First-principles data

We ran r²SCAN+U on Ca2TiVO6 (P21/c) and found that its formation energy is -3.2 eV/atom. When CdCu₂GeTeS₃ (Cm) is calculated with DFT-r2SCAN, the high-frequency edge of the phonon DOS is 365 1/cm, the highest zone-centre LO frequency is 365 1/cm, the phonon band centre is 175 1/cm, the Debye characteristic temperature from the first moment of the phonon spectrum is 336 K, the maximum phonon gap is 44 1/cm and the E_ZPE is 32.6 meV/atom. When p-type conduction in rhombohedral antimony(III) selenide is calculated with HSE06 + spin-orbit coupling, the maximum S²σ/τ at 300 K for abs(S) ≥ 100 μV/K is 19 ×10¹⁰ W/(m K² s). We ran r²SCAN+U and HSE06 on CoKO₂ (I4̄2d) and found that its highest polar LO phonon frequency is 753 1/cm. When cubic trihafnium tetranitride (I4̄3d) is calculated with HSE06 + spin-orbit coupling, the undoped Seebeck coefficient at 900 K in the density-of-states scattering model is -758 μV K⁻¹. We ran DFT-r2SCAN on AlNiNd₃S₇ (P6₃) (600 K) and found that its 50% quantile of the κ_L-weighted phonon frequency distribution is 37 1/cm and its 90% quantile of the κ_L-weighted phonon frequency distribution is 85 1/cm. We ran r²SCAN and r²SCAN+rVV10 on C10H6CaN4O4 (I41/amd) and found that its static dielectric constant ε_0 is 4. When Ga₂AgAsSe₂ (I4̄m2) is calculated with r²SCAN+rVV10, the vibrational free energy at 50 K is 27 meV/atom, the vibrational free energy at 100 K is 21 meV/atom, the vibrational free energy at 200 K is -2 meV/atom, the vibrational free energy at 298 K is -36 meV/atom, the vibrational free energy at 600 K is -185 meV/atom and the vibrational free energy at 1000 K is -442 meV/atom.